- Y on Hf's site in a stack of monoclinic HfO₂(010) between TiN(001) electrodes, interface 1, 2.8 Å from the electrode's outer plane, site bound to 7 O, 9.4×10¹³ /cm²: DFT (PBEsol) (remark: one site in one model; not checked against measurements) formation energy at the electrode's Fermi level (against hcp Y and hcp Hf) -0.96 eV
- V_O in TiN(001)/a-ZrO₂/TiN(001) with 5.2×10¹⁴ cm⁻² extra O, interface 1, a-ZrO₂ side, 6.0 Å from the electrode's surface plane, site bonded to 3 Zr, 8.6×10¹³ /cm²: DFT (r2SCAN) (remark: one site in one model; the defect moves or rebonds away from this site; includes another atom's leaving its site; includes a wider rearrangement of the stack; a lone defect's would differ; not checked against measurements) defect formation energy, E_F set by the metal electrode, μ from the total energy of the O₂ molecule 3.99 eV, gettering energy of this site's O into the electrode on an inner N site, the N moving towards the interface or into it (negative if exothermic) 3.79 eV, scavenging energy for moving this site's O into an existing N vacancy in the electrode (negative = favourable) -0.75 eV, segregation energy of this site's O to the nearer interface (negative = segregation favored) 2.84 eV
- C_N in TiN(111)/o-Hf₀.₅Zr₀.₅O₂/TiN(111) (O excess of 5.6 nm⁻²), in the electrode, 1.1 Å from interface 1, coordinated by 6 Ti, 6.3×10¹³ cm⁻²: LAK (remark: one site in one model; not checked against measurements) E^f(E_F = E_F,electrode) with atomic chemical potentials μ from graphite and molecular N₂ 1.46 eV
- N on O's site in a stack of monoclinic HfO2(001) between TaN(001) electrodes, 2.1 Å from the electrode's outer plane at interface 1, at a site bonded to 2 Hf + 1 Ta, 7.5×10¹³ per cm²: LAK (remark: one site in one model; includes a wider rearrangement of the stack; not checked against measurements) formation energy at the metal gate Fermi level, chemical potentials from N₂ and O₂ molecules 2.58 eV
- a W vacancy in a stack of monoclinic HfO2(010) between W(110) electrodes, in the electrode's outer plane at interface 1, at a site bonded to 2 O + 8 W, 9.4×10¹³ per cm²: DFT (r2SCAN) (remark: one site in one model; not checked against measurements) formation energy at the electrode's Fermi level (against bcc W) 0.67 eV